Calculated properties

formula	symmetry	case	theory	remark	result
Si(100)-(2×1), with one Cl on each dimer atom	-	C atom (bonded to H and 2 N) of intact adsorbed imidazole, coverage 0.85 per nm²	r²SCAN on r²SCAN+rVV10 geometries	a bond of the surface opens; less sure, as electrons probably drifted into a level that the hole pulls down	net Bader charge of the core-ionized carbon atom, core-hole charge included -0.18 e; core-hole-induced increase in the adsorbate's Bader electron count (overestimates CT) 0.39
bare (0001)-oriented β-Si$_3$N$_4$ surface	-	C atom (in C4H11NSi; bonded to 3 H and N; C-N 1.51 Å) of reacted SiMe3(NMe2) (split into C4H11NSi (on N and Si), H (on N) and CH3 (on Si)), surface coverage 0.67 nm⁻²	r²SCAN on r²SCAN+rVV10 geometries	the surface is metastable, as it has a lower form; other products may be lower	ground-state partial charge on C from Bader analysis 0.24 e; net Bader charge of the core-ionized carbon atom, core-hole charge included -0.81 e; core-hole-induced increase in the adsorbate's Bader electron count (overestimates CT) 0.17
clean hexagonal La$_2$O$_3$(0001)	-	C atom (in C2H6N; bonded to 3 H and N, and to La of the surface; C-N 1.45 Å, C-surface La 3.11 Å) of the adsorbed product of the step Hf(NMe2)4 → Hf(NMe2)3* + NMe2*, surface coverage 0.83 nm⁻²	r²SCAN on r²SCAN+rVV10 geometries	the product may have lower forms; a little less sure, as it converged slowly	net Bader charge of the core-ionized carbon atom, core-hole charge included -0.77 e; core-hole-induced increase in the adsorbate's Bader electron count (overestimates CT) 0.16
clean Cu(111)	-	C atom (bonded to H, N and 2 C; one of 2 alike) of intact adsorbed SiH3(NiPr2), surface coverage 1.14 nm⁻²	r²SCAN on r²SCAN+rVV10 geometries	at best metastable, as a reacted form is lower; the hole is probably overscreened in this small cell	net Bader charge of the core-ionized carbon atom, core-hole charge included -0.72 e; core-hole-induced increase in the adsorbate's Bader electron count (overestimates CT) 0.51
Ru(0001), with a quarter layer of O in hcp hollows (2×2)	-	C atom (bonded to 3 H and C; one of 3 alike) of intact adsorbed tBuCOOH, coverage 0.99 per nm²	r²SCAN on r²SCAN+rVV10 geometries	-	ground-state partial charge on C from Bader analysis -0.01 e; range of initial-state C 1s core-level shifts among like atoms (max − min) 0.23 eV
gaseous 1-dimethylamino-2-methyl-2-propanol (Hdmamp)	-	C atom (bonded to 3 H and N; one of 2 alike), gas phase, single molecule	r²SCAN on r²SCAN+rVV10 geometries	-	ground-state partial charge on C from Bader analysis 0.46 e; net Bader charge of the core-ionized carbon atom, core-hole charge included -0.72 e
clean α-Al$_2$O$_3$(0001)	-	C atom (in C2H7OSi; bonded to 3 H and Si; one of 2 alike) of reacted SiMe3(OH) (split into C2H7OSi (on Al and O) and CH3 (on Al)), surface coverage 0.73 nm⁻²	r²SCAN on r²SCAN+rVV10 geometries	other products may be lower	ground-state partial charge on C from Bader analysis -0.78 e; net Bader charge of the core-ionized carbon atom, core-hole charge included -1.43 e; core-hole-induced increase in the adsorbate's Bader electron count (overestimates CT) 0.10; range of initial-state C 1s core-level shifts among like atoms (max − min) 0.11 eV
α-cristobalite SiO2(101) with 2.4 OSiMe3 and 2.4 OH per nm²	-	C atom (in C6H10; bonded to 2 H and 2 C; one of 2 alike) of reacted 3-hexyne (turned into C7H13 (with CH3 from the slab, on Si)), coverage 0.61 per nm²	r²SCAN on r²SCAN+rVV10 geometries	one of several forms of this termination; other products may be lower	ground-state partial charge on C from Bader analysis 0.08 e; net Bader charge of the core-ionized carbon atom, core-hole charge included -1.07 e; core-hole-induced increase in the adsorbate's Bader electron count (overestimates CT) 0.24; range of initial-state C 1s core-level shifts among like atoms (max − min) 0.32 eV
bare Mo(110)	-	C atom (in C8H24N4Ta; bonded to 3 H and N; one of 8 alike) of the adsorbed product of the step Ta(NMe2)5 → Ta(NMe2)4* + NMe2*, coverage 0.89 per nm²	r²SCAN on r²SCAN+rVV10 geometries	the product may have lower forms; the hole is probably overscreened in this small cell; a charge-transfer final state, so the main line may lie higher	net Bader charge of the core-ionized carbon atom, core-hole charge included -0.78 e; core-hole-induced increase in the adsorbate's Bader electron count (overestimates CT) 0.87
(0001)-oriented wurtzite-phase ZnO, surface-hydroxylated to 5.6 bridging OH groups/nm²	-	C atom (in C2F3O2; bonded to 2 O and C) of the adsorbed product of the step OH* + CF3COOH → O2CCF3* + H2O, surface coverage 0.92 nm⁻²	r²SCAN on r²SCAN+rVV10 geometries	the slab has an unscreened polarization field; the product may have lower forms; less sure, as electrons probably drifted into a level that the hole pulls down	net Bader charge of the core-ionized carbon atom, core-hole charge included 0.56 e; core-hole-induced increase in the adsorbate's Bader electron count (overestimates CT) 0.44
Si2N2O	Cmc21	C on N's site next to P on Si's site, charge 0, atom: C with 1 P at 1.65 Å and 2 Si at 1.78 Å, part of the defect	r2SCAN meta-GGA	-	ground-state q$_{Bader}$(C) -2.58 e
clean amorphous InGaZnO$_4$	-	C atom (in CH3AlCl; bonded to 3 H and Al) of reacted AlMe2Cl (split into CH3AlCl (on O) and CH3 (on O)), surface coverage 0.86 nm⁻²	r²SCAN on r²SCAN+rVV10 geometries	one small patch, and a learned potential made the glass; other products may be lower	ground-state partial charge on C from Bader analysis -0.72 e; net Bader charge of the core-ionized carbon atom, core-hole charge included -1.35 e; core-hole-induced increase in the adsorbate's Bader electron count (overestimates CT) 0.09
hydroxylated bixbyite In2O3(111), with 3.4 bridging OH per nm²	-	C atom (in C2H5S; bonded to 2 H, C and S) of the adsorbed product of the step OH* + EtSH → SEt* + H2O, coverage 0.56 per nm²	r²SCAN on r²SCAN+rVV10 geometries	the product may have lower forms	ground-state partial charge on C from Bader analysis -0.04 e; net Bader charge of the core-ionized carbon atom, core-hole charge included -1.06 e; core-hole-induced increase in the adsorbate's Bader electron count (overestimates CT) 0.24
clean W(110)	-	C atom (bonded to H, 2 C and Ru, and to W of the surface; one of 2 alike) of intact adsorbed Ru(EtCp)2, surface coverage 0.88 nm⁻²	r²SCAN on r²SCAN+rVV10 geometries	partly dissociated, with a bond stretched by over 18%	ground-state partial charge on C from Bader analysis -0.31 e; net Bader charge of the core-ionized carbon atom, core-hole charge included -1.16 e; core-hole-induced increase in the adsorbate's Bader electron count (overestimates CT) 0.80; range of initial-state C 1s core-level shifts among like atoms (max − min) 0.26 eV
bare (001) surface of C54-TiSi$_2$	-	C atom (bonded to O and W; C-O 1.14 Å, C-W 2.08 Å) of intact adsorbed W(CO)6, surface coverage 0.64 nm⁻²	r²SCAN on r²SCAN+rVV10 geometries	the thin slab distorts; the surface is metastable, as it has a lower form; at best metastable, as a reacted form is lower	ground-state partial charge on C from Bader analysis 0.97 e; net Bader charge of the core-ionized carbon atom, core-hole charge included 0.31 e; core-hole-induced increase in the adsorbate's Bader electron count (overestimates CT) 0.90
TiN(111) with a complete O monolayer at the would-be N positions and 1/3 ML of H bound to O	-	C atom (bonded to 2 C and O) of intact adsorbed hexafluoroacetylacetone (enol), surface coverage 1.08 nm⁻²	r²SCAN on r²SCAN+rVV10 geometries	an idealized termination; a bond of the surface opens	ground-state partial charge on C from Bader analysis 0.54 e; net Bader charge of the core-ionized carbon atom, core-hole charge included -0.57 e; core-hole-induced increase in the adsorbate's Bader electron count (overestimates CT) 0.69
clean cubic TaN(100) in a distorted geometry	-	C atom (bonded to 3 H and N; one of 4 alike) of intact adsorbed SiMe2(NMe2)2, surface coverage 0.65 nm⁻²	r²SCAN on r²SCAN+rVV10 geometries	the thin slab distorts; the surface is metastable, as it has a lower form; partly dissociated, with a bond stretched by over 18%	ground-state partial charge on C from Bader analysis 0.31 e; range of initial-state C 1s core-level shifts among like atoms (max − min) 0.09 eV
gaseous bis(hexafluoroacetylacetonato)palladium (Pd(hfac)2)	-	C atom (bonded to H and 2 C; one of 2 alike), gas phase, single molecule	r²SCAN on r²SCAN+rVV10 geometries	-	ground-state partial charge on C from Bader analysis 0.23 e; net Bader charge of the core-ionized carbon atom, core-hole charge included -1.24 e
bare TiC(100)	-	surface C atom (bonded to 6 Ti; 2.2 Å below the surface's top heavy atom; one of 13 alike)	r²SCAN on r²SCAN+rVV10 geometries	-	ground-state partial charge on C from Bader analysis -1.78 e; net Bader charge of the core-ionized carbon atom, core-hole charge included -1.75 e
4H-SiC	P6$_3$mc	C$_{Si}$–P$_{Si}$ pair, 4H polytype, +1 charge state, Si site with 4 C neighbors at 1.88–1.89 Å	r2SCAN meta-GGA	-	C Bader charge (one atom, 3.2 Å from the defect center) -2.41 e; Si Bader charge averaged over 2 atoms located 3.4 Å from the center of the defect 2.70 e; Si Bader charge averaged over 2 atoms located 4.0 Å from the center of the defect 2.71 e; Si Bader charge (one atom, 4.5 Å from the defect center) 2.71 e; Si Bader charge (one atom, 4.6 Å from the defect center) 2.72 e
fluorinated ($\bar{1}$11) face of monoclinic-phase HfO$_2$ carrying 18.3 fluorine atoms per square nanometer	-	C atom (bonded to 2 H, O and C) of intact adsorbed EtOH, surface coverage 0.76 nm⁻²	r²SCAN on r²SCAN+rVV10 geometries	the surface is metastable, as it has a lower form; a bond of the surface opens	ground-state partial charge on C from Bader analysis 0.38 e; net Bader charge of the core-ionized carbon atom, core-hole charge included -0.60 e; core-hole-induced increase in the adsorbate's Bader electron count (overestimates CT) 0.12
pristine NiAl(110)	-	C atom (bonded to 3 H and Si; one of 3 alike) of intact adsorbed SiMe3F, surface coverage 1.08 nm⁻²	r²SCAN on r²SCAN+rVV10 geometries	-	ground-state partial charge on C from Bader analysis -0.75 e; range of initial-state C 1s core-level shifts among like atoms (max − min) 0.14 eV
O-covered Ir(111) (0.25 ML, fcc sites, 2×2)	-	C atom (bonded to F and 2 C, and to Ir of the surface; one of 2 alike) of intact adsorbed hexafluorobutadiene, surface coverage 0.98 nm⁻²	r²SCAN on r²SCAN+rVV10 geometries	at best metastable, as a reacted form is lower; a bond of the surface opens	ground-state partial charge on C from Bader analysis 0.57 e; net Bader charge of the core-ionized carbon atom, core-hole charge included -0.39 e; core-hole-induced increase in the adsorbate's Bader electron count (overestimates CT) 0.88; range of initial-state C 1s core-level shifts among like atoms (max − min) 0.32 eV
pristine AlN(10$\bar{1}$0)	-	C atom (in C3H9Si; bonded to 3 H and Si; one of 2 alike) of the adsorbed product of the step SiMe3(NMe2) → SiMe3* + NMe2*, surface coverage 1.08 nm⁻²	r²SCAN on r²SCAN+rVV10 geometries	the product may have lower forms	ground-state partial charge on C from Bader analysis -0.74 e; net Bader charge of the core-ionized carbon atom, core-hole charge included -1.43 e; core-hole-induced increase in the adsorbate's Bader electron count (overestimates CT) 0.15; range of initial-state C 1s core-level shifts among like atoms (max − min) 0.13 eV